Calculated properties

6H-zinc sulphide, input structure: variant 2 in space group P63mc; Stillinger-Weber (force field); energy per atom referenced to form 1 in space group P63mc 0.00 meV per atom